First-principles data

When orthorhombic AgPt2CoAl4 [Cmmm] is calculated with DFT (r2SCAN), the formation energy per atom is -0.6 eV/atom.